- Ga3 Ni1 Pd2 Sc3 [P-62m]: DFT (r2SCAN) total magnetic moment per atom 0.00 μB per atom